Simulation summary

According to r2SCAN, 24R-carborundum (calculated at 300 K) has a percentage ratio of third-order to harmonic forces under classical thermal sampling of 11, a 4ph percentage of the scattering rate of heat-carrying modes of 1 and a coherence contribution to lattice thermal conductivity in percent of 0.00. At the r²SCAN + spin-orbit coupling level, CB electrons in pyrochlore cadmium pyrotantalate shows a thermoelectric power (TEP) at 300 K with doping of 1e+18 per cubic centimetre of -358 μV K⁻¹, a thermoelectric power (TEP) at 300 K with doping of 1e+19 per cubic centimetre of -172 μV K⁻¹ and a thermoelectric power (TEP) at 300 K with doping of 1e+20 per cubic centimetre of -50 μV K⁻¹. According to r2SCAN, CdZnSi2P4 in I-4, #82 has an average vibrational frequency of the cadmium atoms of 109 1/cm, an average vibrational frequency of the zinc atoms of 143 1/cm, an average vibrational frequency of the silicon atoms of 353 1/cm and an average vibrational frequency of the phosphorus atoms of 311 1/cm. According to r2SCAN, Hf2N2Se in P-3m1, #164 has an rms vibrational amplitude of hafnium along a single axis at T = 298 K of 0.056 Å, an rms vibrational amplitude of nitrogen along a single axis at T = 298 K of 0.065 Å and an rms vibrational amplitude of selenium along a single axis at T = 298 K of 0.072 Å. According to r²SCAN+rVV10, C8H10Mn3N8O10 in P2_1/c, #14 has a H a-axis RMS displacement at 298 K of 0.221 Å, an rms vibrational amplitude of H in the b direction at 298 K of 0.209 Å and an rms displacement of H along c at 298 K of 0.211 Å. According to r²SCAN+U, NaMnSi2O6 in C2/c, #15 has a vibrational Helmholtz energy A_vib at 50 K of 88 meV per atom, a vibrational Helmholtz energy A_vib at 100 K of 87 meV per atom, a vibrational Helmholtz energy A_vib at 200 K of 81 meV per atom, a vibrational Helmholtz energy A_vib at 298 K of 68 meV per atom, a vibrational Helmholtz energy A_vib at 600 K of -1 meV per atom and a vibrational Helmholtz energy A_vib at 1000 K of -146 meV per atom. At the r2SCAN level, Sr2CaWO6 in P21/c (at 600 K) shows a phonon thermal conductivity (κph) of 1.6 W/m·K, a phonon thermal conductivity of the isotopically pure crystal of 1.6 W/m·K, a lattice thermal conductivity of a polycrystal with 100 nm grains of 1.4 W/m·K, a phonon thermal diffusivity of 0.56 mm²/s, a CV/V of 2.81 MJ/(m³ K) and a heat-capacity-weighted anharmonic linewidth-to-frequency ratio in percent of 7.8. At the r²SCAN+U level, AgFeO4 in P-1, #2 (calculated at 300 K) shows a frequency at 50% cumulative lattice thermal conductivity of 55 1/cm and a frequency at 90% cumulative lattice thermal conductivity of 137 1/cm. At the r²SCAN+rVV10 and r²SCAN level, HgCd2Te3 in Cmc2_1, #36 shows a directionally averaged high-frequency permittivity of 8.72. According to r²SCAN+rVV10 and r²SCAN, HgZnSe2 in Cm, #8 (remark: signs depend on the cell's orientation) has an e31 of 0.05 C/m², an e32 of -0.22 C/m², an e33 of 0.12 C/m² and an e35 of -0.19 C/m². According to r²SCAN and r²SCAN+rVV10, Mo3Te4Se2 in P3m1, #156 has an ε_inf of 14.2, an ionic permittivity of 0.85, a refr. index of 3.77, a n_max − n_min of 1.602, a reflectance R (hν < Eg) of 0.337 and an αe of 43.1 Å³ per formula unit. At the r²SCAN+rVV10 level, Sr5Sn2As6 in Pbam (at 300 K) shows a median mean free path Λ of thermal energy carriers of 23 nm, a median group velocity vg of the heat carriers of 2.1 km/s and a median lifetime of heat-carrying phonons of 11 ps. According to r²SCAN and r²SCAN+rVV10, Sr3Te2S in P-3m1, #164 has an εs of 10.6. At the r2SCAN level, CaAgO2 in Cmmm, #65 (remark: has imaginary modes; without LO-TO splitting) shows an ω_max(Γ) of 453 1/cm. At the HSE06 + spin-orbit coupling level, CdZnSe2 in Pmn2_1, #31 shows an intrinsic conductivity per unit relaxation time (σ/τ) at T = 900 K of 6.4e-05 ×10¹⁸ per Ω m s. At the r²SCAN and HSE06 level, Y2Cu2O5 in C2/m shows a ν of the strongest IR band of 525 1/cm, an integrated molar absorption coefficient of the strongest IR band of 968 km/mol, a total integrated IR intensity of 6330 km/mol and a maximum polar-mode LO frequency ωLO of 723 1/cm. According to r²SCAN + spin-orbit coupling, p-type carriers in RbCu2TaTe4 in Ama2, #40 (remark: The undoped crystal's own electrons and holes change the coefficient by 10 μV/K or more up to 10¹⁸ per cm³ at 900 K, and the second set's often at heavier doping and lower temperature too. Those values hang on the gap, and on giving electrons and holes the same relaxation time. r2SCAN usually makes a gap too narrow. HSE06 gives these bands a gap of 1.70 eV) has a thermoelectric power (TEP) at 600 K with doping of 1e+18 per cubic centimetre of 632 μV K⁻¹, a thermoelectric power (TEP) at 600 K with doping of 1e+19 per cubic centimetre of 434 μV K⁻¹, a thermoelectric power (TEP) at 600 K with doping of 1e+20 per cubic centimetre of 244 μV K⁻¹ and a thermoelectric power (TEP) at 600 K with doping of 1e+21 per cubic centimetre of 88 μV K⁻¹. According to r²SCAN + spin-orbit coupling, CdZn3O4 in Pmn2_1, #31 (remark: The undoped crystal's own electrons and holes change the coefficient by 10 μV/K or more up to 10¹⁹ per cm³ at 900 K, and the second set's often at heavier doping and lower temperature too. Those values, of which some even have their sign reversed, hang on the gap, and on giving electrons and holes the same relaxation time. r2SCAN usually makes a gap too narrow. HSE06 gives these bands a gap of 1.98 eV) has an intrinsic thermopower at 600 K with a scattering rate proportional to the density of states of -618 μV K⁻¹ and an intrinsic thermopower at 900 K with a scattering rate proportional to the density of states of -397 μV K⁻¹. At the r2SCAN level, Gd3NCl6 in P-1, #2 (calculated at 300 K) shows a median mean free path Λ of thermal energy carriers of 12 nm, a median group velocity vg of the heat carriers of 1.8 km/s and a median lifetime of heat-carrying phonons of 5.6 ps. At the r2SCAN level, KPd2O3 in R-3m, #166 shows an ε_inf of 5.67, an ionic permittivity of 2.44, a refr. index of 2.38, a n_max − n_min of 0.997, a reflectance R (hν < Eg) of 0.167 and an αe of 14.5 Å³ per formula unit. According to r2SCAN, C54 RuAl2 (calculated at 600 K) has a median mean free path Λ of thermal energy carriers of 17 nm, a median group velocity vg of the heat carriers of 3.7 km/s and a median lifetime of heat-carrying phonons of 3.9 ps. At the r2SCAN level, BaGe7P12 in R-3, #148 shows a convex hull distance ΔE_hull of 0.0 meV per atom, an atomization energy per atom of 3.71 eV atom⁻¹ and a D_calc of 3.87 g/cc. At the r²SCAN+rVV10 level, Ba2OBr2 in Ibam, #72 (calculated at 300 K) shows a frequency at 50% cumulative lattice thermal conductivity of 35 1/cm and a frequency at 90% cumulative lattice thermal conductivity of 160 1/cm. At the r2SCAN level, Sr2BN2Cl in Pnma shows a mean force-constant self-term for Sr of 104 N/m, a mean force-constant self-term for B of 570 N/m, a mean force-constant self-term for N of 341 N/m and a mean force-constant self-term for Cl of 49 N/m. At the r²SCAN+rVV10 level, KYGeS4 in P2_1, #4 (calculated at 600 K) shows a median mean free path Λ of thermal energy carriers of 7.4 nm, a median group velocity vg of the heat carriers of 2.3 km/s and a median lifetime of heat-carrying phonons of 2.8 ps. According to r2SCAN, SrVHTeO6 in P2_1/c, #14 has a H a-axis RMS displacement at 298 K of 0.194 Å, an rms vibrational amplitude of H in the b direction at 298 K of 0.142 Å, an rms displacement of H along c at 298 K of 0.158 Å, a Te a-axis RMS displacement at 298 K of 0.090 Å, an rms vibrational amplitude of Te in the b direction at 298 K of 0.089 Å and an rms displacement of Te along c at 298 K of 0.109 Å. According to r²SCAN+rVV10, Na3SmBr6 in R-3, #148 (calculated at 300 K) has a median mean free path Λ of thermal energy carriers of 10 nm, a median group velocity vg of the heat carriers of 1.3 km/s and a median lifetime of heat-carrying phonons of 6.9 ps. At the r²SCAN+rVV10 level, KTbS2 in R-3m, #166 (remark: without LO-TO splitting) shows an ω_max(Γ) of 278 1/cm. According to r²SCAN+U and HSE06, NiIn2SnO6 in R3, #146 has a ν of the strongest IR band of 449 1/cm, an integrated molar absorption coefficient of the strongest IR band of 2008 km/mol, a total integrated IR intensity of 6501 km/mol and a maximum polar-mode LO frequency ωLO of 656 1/cm. At the r²SCAN+rVV10 level, CuSn2As3 in Cc, #9 shows a mean force-constant self-term for Cu of 93 N/m, a mean force-constant self-term for Sn of 154 N/m and a mean force-constant self-term for As of 147 N/m. According to r2SCAN, sodium yttrium borohydride in Cmcm, #63 has a convex hull distance ΔE_hull of 15 meV per atom, an atomization energy per atom of 3.39 eV atom⁻¹ and a D_calc of 1.23 g/cc. At the r2SCAN level, BeSO4 in I-4 (at 600 K) shows an a-axis lattice thermal conductivity of 6.8 W/m·K, a LTC along the b-axis of 6.8 W/m·K and a lattice thermal conductivity along the c axis of 5.5 W/m·K.